compound & symmetry & case & method & remark & result \\
\hline
beta-Si$_{3}$N$_{4}$ & - & Ge-Hf pair (GeSi–HfSi), total magnetic moment 0 μB for q = 0 and 1 μB for q = -1 & HISS + one-dimensional multiphonon theory with HSE06 coupling & one charge is never the lowest (negative U); the pair isn't bound at some charges; such values missed their lab check badly, and real capture can be far faster & direct multiphonon electron capture cross-section at 300 K, charge state 0 1.2e-14 cm² \\
amorphous In-Ga-Zn oxide (In:Ga:Zn = 2:1:2) & - & Zn atom (bonded to 4 O; 2.53 Å from the defect) at interstitial H (charge -1; as a hydroxyl; nearest metals Zn at 2.5 Å, In at 2.8 Å, In at 3.0 Å, In at 3.1 Å and Zn at 3.2 Å) & r²SCAN & not checked against measurements; a learned potential made the glass; metals trap two of the electrons, and in HSE06 such forms are almost never as stable as charge +1; without the cell's charged background, about 0.2 eV higher per unit of positive charge; with the core hole its sign may differ & initial-state Zn 1s core-level binding energy shift relative to the Zn average in the defect-free film 0.08 eV; initial-state contribution to the Zn 1s binding energy shift, referenced to the same atom with no defect present -0.44 eV \\
Si & Fd-3m, cubic & (111) cleavage through a layer of substitutional As on Si sites, As coverage 3.9 atoms nm⁻² or 1 per 2 primitive 1×1 cells, no net cell charge, cleavage through a 2.36 Å interlayer gap & r²SCAN & not checked against measurements & change in unrelaxed cleavage energy per As atom with respect to the pristine crystal -1.77 eV; maximum traction under rigid separation 15.5 GPa; relative change in maximum cleavage stress compared with the pristine crystal -30.4 % \\
CoCl$_{2}$* scission to CoCl* + Cl* on Si-terminated CoSi$_{2}$ (111) precovered by 9.0 Cl nm⁻² & - & A = 1.12 nm² & harmonic transition-state theory on RPBE//rev-vdW-DF2 & the saddle has no imaginary mode on a rigid slab; the surface itself rearranges; the layer rearranges into a higher form than its reference, and a lower one may exist; may include a further rebuilding of the surface; any barrier to entering the layer is left out; the saddle is mainly another motion than the bond's breaking & log10 of the reactive sticking coefficient at 300 °C, neglecting site blocking by the layer -22.2 \\